Computed values

1. In-Ga-Zn oxide (amorphous, 10:1:1 metal atomic ratio), O atom (bonded to 2 In and 1 Ga; 3.12 Å from the defect) at an O vacancy holding two H (charge +2; as one H on metal and a hydroxyl; the missing O was bonded to 3 In and 1 Ga; nearest metals Ga at 1.8 Å, In at 2.2 Å, In at 2.5 Å, In at 2.8 Å and In at 3.6 Å): DFT-r2SCAN (remark: not checked against measurements; a learned potential made the glass; includes a lasting rearrangement of the glass; without the cell's charged background, about 0.2 eV higher per unit of positive charge; with the core hole its sign may differ) O 1s XPS binding energy shift (initial-state approximation) referenced to the mean of all O sites in the defect-free film -0.20 eV, initial-state O 1s core-level binding energy shift relative to the same atom in the defect-free structure -0.03 eV
2. non-crystalline In-Zn oxide of metal composition In:Zn = 5:1, O atom (bonded to 2 In and 2 Zn; 2.91 Å from the defect) at an O vacancy holding two H (charge +2; as one H on metal and a hydroxyl; the missing O was bonded to 3 In; nearest metals In at 2.0 Å, In at 2.1 Å, In at 2.3 Å, Zn at 3.4 Å and In at 3.6 Å): DFT-r2SCAN (remark: not checked against measurements; a learned potential made the glass; without the cell's charged background, about 0.2 eV higher per unit of positive charge; with the core hole its sign may differ) O 1s XPS binding energy shift (initial-state approximation) referenced to the mean of all O sites in the defect-free film 0.13 eV, initial-state O 1s core-level binding energy shift relative to the same atom in the defect-free structure 0.38 eV
3. non-crystalline Ga-Zn oxide of metal composition Ga:Zn = 2:1, O atom (bonded to 1 Ga and 2 Zn; 3.47 Å from the defect) at interstitial H (charge -1; as H on metal; nearest metals Ga at 1.6 Å, Ga at 3.3 Å, Ga at 3.4 Å, Ga at 3.5 Å and Ga at 3.5 Å): DFT-r2SCAN (remark: not checked against measurements; a learned potential made the glass; usually not the lowest form at this charge; without the cell's charged background, about 0.2 eV higher per unit of positive charge; with the core hole its sign may differ) O 1s XPS binding energy shift (initial-state approximation) referenced to the mean of all O sites in the defect-free film -0.07 eV, initial-state O 1s core-level binding energy shift relative to the same atom in the defect-free structure 0.05 eV
4. non-crystalline In-Ga oxide of metal composition In:Ga = 2:1, O atom (bonded to 4 In; 3.80 Å from the defect) at interstitial H (charge -1; as a hydroxyl; nearest metals Ga at 2.3 Å, In at 2.4 Å, In at 2.5 Å, In at 2.7 Å and In at 2.8 Å): DFT-r2SCAN (remark: not checked against measurements; a learned potential made the glass; it may ionize in a larger cell; metals trap two of the electrons, and in HSE06 such forms are almost never as stable as charge +1; without the cell's charged background, about 0.2 eV higher per unit of positive charge; with the core hole its sign may differ) O 1s XPS binding energy shift (initial-state approximation) referenced to the mean of all O sites in the defect-free film 0.27 eV, initial-state O 1s core-level binding energy shift relative to the same atom in the defect-free structure 0.14 eV